Simulation summary

AuTe2S (P-1) was studied in r2SCAN+rVV10, where its shear modulus μ equals 9.0 GPa, its Young modulus equals 23.4 GPa, its Poisson ratio (ν) equals 0.29, its ρ_calc equals 7.53 g/cm³, its incompressibility K equals 16.5 GPa and its universal anisotropy factor AU equals 6.8. Within r²SCAN, Pt3TiCa2Si4 (P-4m2) is found to have a shear modulus μ of 45.2 GPa, a Young modulus of 121 GPa, a Poisson ratio (ν) of 0.34, a ρ_calc of 7.72 g/cm³, an incompressibility K of 125 GPa and a universal anisotropy factor AU of 0.25.